Computed values

Compound  Symmetry  System  Theory  Remark  Result
BH3 on the hydroxylated (0001) face of alpha-phase Al2O3 bearing 15.3 bridging OH nm⁻²  -  coverage 0.73 per nm², intact  HSE06-D3//r2SCAN+rVV10  not checked against measurements  adsorption energy referenced to half a gas-phase B2H6 molecule -0.65 eV
decomposition AlCl3I* → AlCl2I* + Cl* over Al-terminated γ-TiAl(110)  -  -  harmonic transition-state theory on optB88-vdW//rev-vdW-DF2  the same calculation in rev-vdW-DF2 missed its lab check on barriers; only an estimate, as no saddle converged  log10(kf/s⁻¹) at 200 °C 5.1; log10(kf/s⁻¹) at 300 °C 6.3; log10(kf/s⁻¹) at 400 °C 7.2; common logarithm of the rate constant of the back reaction in s⁻¹ per site, at 300 °C and unit coverages 2.9
Cu  Fm-3m  1/2⟨110⟩ edge dislocation, Burgers vector 1/2⟨110⟩, line along ⟨112⟩, glide plane (111), dipole array with cores 22 Å apart  DFT (PBEsol)  not checked against measurements  lowest Voronoi volume change per atom with respect to the bulk, dislocation core -2.6 %; maximum change in atomic Voronoi volume relative to bulk at the dislocation core 5.9 %; width of the edge displacement-difference profile between 25% and 75% of full slip 10.8 Å
(benzene)(1,3-cyclohexadiene)ruthenium adsorbed on bare Co(0001)  -  coverage 1.19 per nm², intact  rev-vdW-DF2  the same calculation in r2SCAN+rVV10 missed its lab check; partly dissociated, with a bond stretched by over 18%  adsorbate binding energy Eb (more negative = stronger binding) -1.08 eV
surface-bound CH3C(CH)CH3 on (001)-oriented, Mo/N-terminated beta-phase Mo2N  -  -  rev-vdW-DF2  some starts fell apart, so it may be short-lived  shortest interfacial C–Mo bond, adsorbate C to surface Mo 2.19 Å; shortest interfacial H–Mo bond, adsorbate H to surface Mo 1.93 Å; adsorbate C–H bond length 1.20 Å; largest C-C bond length inside the adsorbate 1.52 Å
bcc-W(110)/W2N/bcc-W(110) with a roughly 10 Å melt-quenched W2N layer  -  mean of 3 small samples, listed from the bottom up, close-packed rows parallel  DFT (r2SCAN)  this method missed its lab check; a learned potential made the glass; the film has reacted with the leads  rigid work of separation at the weakest rigid cut 5.43 J/m2; relaxed W_sep, weakest rigid-cut plane 3.70 J/m2
elementary step *Al(CH3CH(CH2)CH3)Cl2 → *Al(CH3CH(CH2)CH3)Cl + *Cl on RhAl(110) (Al/Rh-terminated)  -  -  RPBE//rev-vdW-DF2  no saddle was found on the path  forward barrier on the proposed reaction coordinate, measured from the adsorbed reactant 0.13 eV; highest energy on the proposed pathway, relative to the vapor-phase reactant -0.52 eV
Ru(0001) (clean surface)  -  Ru atom (bonded to 8 C, and to 3 Ru of the surface) of intact adsorbed (benzene)(1,3-cyclohexadiene)ruthenium, coverage 0.99 per nm²  r2SCAN on r2SCAN+rVV10 geometries  partly dissociated, with a bond stretched by over 18%; at best metastable, as a reacted form is lower  initial-state Bader charge of Ru (no core hole) 0.52 e; final-state partial charge on Ru from Bader analysis, including the charge of the core hole 0.17 e; adsorbate Bader electron gain in the core-hole state (overstates charge transfer) 1.02
orthorhombic NiSi  No. 62  Cu impurity, rich limits set by the pure elements or spontaneous vacancies, ignoring other compounds  optB86b-vdW on r2SCAN geometries  the same calculation in r2SCAN missed its lab check  equilibrium activation energy for diffusion by the Ni vacancy mechanism, relative to its most stable site (Ni-rich limit) 5.48 eV; Ni-rich equilibrium activation enthalpy of diffusion via V_Si, with its most stable site as the zero of energy 2.06 eV; Si-rich equilibrium activation enthalpy of diffusion via V_Ni, with its most stable site as the zero of energy 3.17 eV; equilibrium activation energy for diffusion by the Si vacancy mechanism, relative to its most stable site (Si-rich limit) 3.67 eV
CH3C(O)CHCCHCH* + O* → CH3C(O)CHCCHC* + OH* step on the (111) surface of Ir  -  -  rev-vdW-DF2  this method missed its lab check  ETS − EIS, with the reactants adsorbed separately as the initial state 1.28 eV
ferroelectric LiNbO3  R3c  Mg on Nb's site  G₀W₀@r2SCAN + r2SCAN relaxation energies  the host's gap is unsure; the carriers probably lie mostly on the host's atoms; not converged with the cell's size; not checked against measurements  (2+/1+) charge transition level above the VBM 0.59 eV
free-standing Hf0.5Zr0.5O2 slab (parent phase: polar orthorhombic Pca21, orientation: (011), cation layers: 8)  -  polar axis c, Hf and Zr in alternate planes, with 3 H2O taken up on each face and 1 × (H⁺ taken off on the positive face and H⁺ added on the negative face) per 37 Å² cell  one-shot HSE06 on r2SCAN+rVV10 orbitals and geometries  this method missed its lab check; sensitive to the arrangement of H; the k-mesh can miss a band edge  ionisation energy from the bulk band edge (polarisation's positive face) 7.28 eV; ionisation potential from the bulk valence band maximum at the negatively polarised face 6.45 eV
normal Si-O bond near the interface of a-HfO2 on a-SiO2  -  1.3 Å into the amorphous SiO2 from interface 1, total charge 0, reaction: Si-O + HF → Si-F + H-O  RPBE  one path at one site in one model; an end point may not be fully relaxed; the path dips below its start; not checked against measurements  relative energy of the initial state (zero: separated neutral site and HF gas molecule) 0.37 eV
diamond cubic Si  Fd-3m  Hf migration by the interstitial mechanism, path: the lowest for long-range travel, charge +1  DFT (r2SCAN)  a change of spin could lower the barrier; this method missed its lab check  activation volume for migration (positive when the barrier increases with pressure) 9.4 Å^3; biaxial strain sensitivity of the activation energy for migration, (001) plane, tension positive -72 meV/%; minimum strain derivative of the migration barrier over orientations, uniaxial stress along [110] (tensile strain positive) -77 meV/%; max. dE_m/dε over orientations (uniaxial stress ∥ [110], tensile ε > 0) 9 meV/%
Al5Mo  R-3c  interstitial Al  PBEsol + transition-state theory with r2SCAN vibrations  the same calculation in r2SCAN missed its lab check on diffusion in compounds  base-10 logarithm of the point-defect diffusivity (cm²/s) at 300 °C for migration within the basal plane -4.1
cubic GaP  -  substitutional Mo on the Ga site (Mo_Ga), charge +1, 2 unpaired electrons  DFT (r2SCAN)  -  Mo-P bond length (4 nearest P atoms) 2.37 Å; radial force constant kr between Mo and each of its 4 nearest P neighbours 9.5 eV/Å²
gas-phase reaction Hf(CF3)(OMe)3 → Hf(CF3)(OMe)2 + OMe  -  -  a collision-limit estimate on r2SCAN-D4//PBE0-D3(BJ)  not checked against measurements; a species has a lower, rearranged form  upper-limit estimate of log10(k∞ / s⁻¹) at T = 200 °C -34.7; upper-limit estimate of log10(k∞ / s⁻¹) at T = 300 °C -25.1; upper-limit estimate of log10(k∞ / s⁻¹) at T = 400 °C -18.3
gaseous ReF6  -  -  PBE0-D3(BJ)  spin-orbit coupling is treated only roughly  permanent dipole moment 0.00 D; E(HOMO) -8.78 eV; theoretical E_gap (HOMO-LUMO) 2.84 eV; E_ZPE 34.8 kJ mol⁻¹; absolute entropy at 298 K (standard state) 370 J/(mol K); harmonic frequency of the mode with the highest IR intensity 731 cm^-1
gas-phase dissociative ionization e⁻ + SeMe(NHMe) → Se(NHMe) + CH3⁺ + 2 e⁻  -  -  CCSD(T)//ωB97X-D3(BJ)  not checked against measurements  thermochemical onset at 0 K 12.10 eV
monoclinic ZrO2  P21/c  Al on Zr's site next to interstitial H, in its lowest form at each charge  hybrid DFT (HSE06)  it may have changed its form; not checked against measurements  (0/-2) charge transition level above the VBM at +2% biaxial strain in the (001) plane 4.308 eV
methylated amorphous SiO2 as a model for SiOCH, with 2.8 Si–CH3 nm⁻² and 1.4 OH nm⁻²  -  reaction Ru(dmbd)(CO)3 → Ru(dmbd)(CO)2* + CO (Ru(dmbd)(CO)3 = tricarbonyl(2,3-dimethylbutadiene)ruthenium) at a full inhibitor layer of (dimethylamino)trimethylsilane (bound by SiMe3(NMe2) + H* → SiC3H9* + C2H7N; 0.7 per nm²), 1.45 nm² cell, gas at 10 Pa  transition-state theory on optB88-vdW//r2SCAN+rVV10  not checked against measurements; a product has no bond to the surface, and might desorb; from a constrained structure, not a true saddle; one patch of a glass that a learned potential made; the slab may have a lower form; with estimated vibrations  log10 of net reaction events per site per second at 150 °C, disregarding competing reactions -14.8; log10 of net reaction events per site per second at 250 °C, disregarding competing reactions -12.3; log10 of net reaction events per site per second at 350 °C, disregarding competing reactions -10.5
gas-phase reaction P(CF3)3 → P(CF3)2 + CF3  -  -  PBE0-D3(BJ)  -  d(P-C) to the leaving ligand in the reactant 1.899 Å; total Wiberg-Mayer bond order to the leaving ligand 0.89; inverse compliance constant of the breaking bond 246 N/m; net Bader charge on the leaving group in the reactant -0.49 e; unrelaxed electronic dissociation energy 292 kJ mol⁻¹
hydroxyl-covered wurtzite-type ZnO(0001) bearing 5.6 bridge-bonded OH groups per square nanometer  -  Cl atom (bonded to Mo, and to Zn of the surface; Cl-Mo 2.69 Å, Cl-surface Zn 2.34 Å) of intact adsorbed MoO2Cl2, coverage 0.92 per nm²  HSE06 ΔSCF on r2SCAN+rVV10 geometries  not checked against measurements; the slab has an unscreened polarization field; partly dissociated, with a bond stretched by over 18%; a bond of the surface opens  Cl 2p3/2 binding energy minus that of Cl bonded to Mo in gaseous MoO2Cl2 -4.65 eV
amorphous indium gallium zinc oxide with an atomic ratio of In:Ga:Zn = 5:1:3  -  In atom (bonded to 6 O; 3.62 Å from the defect) at interstitial H (charge -1; as H on metal; nearest metals Zn at 1.7 Å, In at 1.8 Å, Zn at 2.6 Å, Zn at 3.1 Å and Ga at 3.2 Å)  DFT (r2SCAN)  not checked against measurements; a learned potential made the glass; usually not the lowest form at this charge; without the cell's charged background, about 0.2 eV higher per unit of positive charge; with the core hole its sign may differ  initial-state chemical shift of the In 1s binding energy from its mean in the defect-free film -0.45 eV; initial-state indium 1s core-electron binding energy minus that of the same atom without the defect -0.17 eV